Calculated properties

Formula	Symmetry	System	Method	Hydrogen atoms accommodated per host formula unit
triclinic Bi12AuTa3O28	No. 1	element: H	the filling of voids (r2SCAN)	1
ilmenite-type MgSnO3	No. 148	element: H	the filling of voids (r2SCAN)	3
trirutile Cr2TeO6	-	element: H	the filling of voids (r2SCAN)	2
(NH4)6Tl3Mg8RuF27	P1	element: H	the filling of voids (r2SCAN)	1